Simulation summary

compound & symmetry & case & theory & energy relative to the unstrained cell [meV/atom] & shear stress [GPa] \\
\hline
Mg5ZnO6 & C2/m & +4.5% shear strain between [001] and [010] & PET-OMAD-S (machine-learned potential) & 5.130 & 3.882 \\